Computed values

[LDA on r2SCAN geometries] carbon (space group Fd-3m, #227), glide on (111) with slip vector 1/2[1-10], in the shuffle set, with 2×10²⁰ free holes per cm³ (remark: not checked against measurements): unstable SFE with both in-plane and out-of-plane relaxation = 9162 mJ/m²
[optB88-vdW//PBE0-D3(BJ)] gas-phase reaction SiH3CH3 → SiH2CH3 + H (remark: not checked against measurements): ΔrH(298 K) = 378.7 kJ mol⁻¹
[transition-state theory on rev-vdW-DF2//r2SCAN+rVV10] AlN(0001) fully covered by NH2 and NH3 in a 3:1 ratio, one per top Al site, reaction NH2* + butanal → N=C4H8* + H2O, 1.00 nm² cell, gas at 10 Pa (remark: this method missed its lab check on sticking probabilities; a higher saddle may lie on the way; a lower path may exist; a lower, reacted state exists; other bonds change too; the polar slab has an unscreened field; with estimated vibrations): Arrhenius activation energy Ea with the adsorbed state as initial state, T = 250 °C = 1.94 eV, log10(k/s⁻¹) from the adsorbed state at 250 °C = -8.0, log10(k_rev/s⁻¹) at 250 °C = -2.7, log10 of the reactive sticking probability at 250 °C = -21.4
[HSE] polar orthorhombic (Pca21) Hf0.5Zr0.5O2 with Sn on 6.25% of the cation sites, stress-free, one quasi-random Hf15Zr15Sn2O64 cell, single domain, axis 1 the long one and 3 along the polarization as counted from fluorite (remark: not checked against measurements): piezoelectric coefficient d33 = -2.8 pm/V, piezoelectric coefficient d31 = -8.5 pm/V, piezoelectric coefficient d32 = -1.6 pm/V, piezoelectric coefficient d15 = -6.2 pm/V, piezoelectric coefficient d24 = 5.0 pm/V, d33,f piezo coefficient of a clamped thin film (c-axis direction) = -4.75 pm/V
[PBEsol + Landauer transport] interstitial C solute at the (111) twin interface in NiSi with the MnP structure, 2.63 solute atoms per nm² (remark: the same calculation in r2SCAN missed its lab check on pure metals' clean boundaries; the functionals differ widely on the added resistance; may not be converged): additional specific resistance due to the solute = -0.040 fΩ m², RA product = 1.43 fΩ m², ⟨R⟩, average electron reflection probability = 47.0 %, conductance per area from the Landauer formula = 0.3293 ×10¹⁵ S/m²
[LAK on r2SCAN geometries] a-InGaZnO (In:Ga:Zn = 1:3:2), O atom (bonded to 1 Ga and 2 Zn; 2.74 Å from the defect) at interstitial H (charge -1; as H on metal; nearest metals Ga at 1.6 Å, Zn at 2.0 Å, Ga at 2.6 Å, Ga at 2.9 Å and Ga at 3.0 Å) (remark: such values missed their lab check; a learned potential made the glass; usually not the lowest form at this charge): nuclear quadrupole coupling constant C_Q of ¹⁷O = 4.34 MHz
[r2SCAN+rVV10//rev-vdW-DF2] decomposition of surface-bound Ni(PF3)3 to surface-bound Ni(PF3)2 and PF3 on silicon-terminated NiSi2(111) (remark: the same calculation in rev-vdW-DF2 missed its lab check; the saddle has no imaginary mode on a rigid slab; the top lies below the separated reactants or products): barrier height from the adsorbed reactant to the transition state = 0.14 eV
[LAK on r2SCAN geometries] InGaZnO4 (amorphous, quench rate = 3 K/ps), O atom (bonded to 1 In, 1 Ga and 2 Zn; 2.93 Å from the defect) at interstitial H (charge +1; as a hydroxyl; nearest metals Zn at 2.4 Å, Zn at 2.5 Å, In at 2.6 Å, In at 2.8 Å and Ga at 3.3 Å) (remark: such values missed their lab check; a learned potential made the glass): nuclear quadrupole coupling constant C_Q of ¹⁷O = -1.31 MHz
[r2SCAN+rVV10//rev-vdW-DF2] SiH4 adsorbed on Ru/Si-terminated CsCl-type RuSi(110) (remark: the same calculation in rev-vdW-DF2 missed its lab check; some starts fell apart, so it may be short-lived): binding energy to the surface (negative if bound) = -1.78 eV
[transition-state theory with Eckart tunneling on ωB97M-V//ωB97X-D3(BJ)] the gas-phase oxidative addition RhCl(PF3)2 + SiH2Cl2 → Rh(SiH2Cl)Cl2(PF3)2 (remark: this method missed its lab check on rates; overstated, as the saddle lies below the reactants; may be far slower at low pressure): log₁₀ of the rate coefficient in cm³ molecule⁻¹ s⁻¹ at 100 °C in the high-pressure limit = -11.2, log₁₀ of the rate coefficient in cm³ molecule⁻¹ s⁻¹ at 200 °C in the high-pressure limit = -12.2, log₁₀ of the rate coefficient in cm³ molecule⁻¹ s⁻¹ at 300 °C in the high-pressure limit = -12.8, log₁₀ of the rate coefficient in cm³ molecule⁻¹ s⁻¹ at 400 °C in the high-pressure limit = -13.2
[r²SCAN] 4H-SiC (space group P63mc), interstitial Ir, in its lowest form at each charge (remark: not checked against measurements): lowest principal value of the force dipole tensor at defect charge q = -1, Fermi level at the top of the valence band (positive when it dilates the crystal) = 20.4 eV, second-largest principal value of the elastic dipole tensor Pij at q = -1 with the Fermi level at the valence band edge (positive sign for expansion) = 26.4 eV, maximum eigenvalue of the elastic dipole tensor Pij for q = -1 and EF = E_VBM (positive = expansive) = 40.3 eV
[HSE06+D3(BJ)//r2SCAN+rVV10] a 4-atom Cu cluster on Si(100)-(2×1), with one Cl on each dimer atom, lowest form found, unreacted with the surface (remark: the same calculation in r2SCAN+rVV10 missed its lab check; an atom lies within the surface; rests on an intact structure that is metastable against reacting with the surface): island binding energy per atom with respect to well-separated adatoms (> 0 if bound) = 0.56 eV, binding energy per atom relative to free atoms (positive = bound) = 2.36 eV, splitting energy into 2-atom + 2-atom adsorbed clusters = 1.13 eV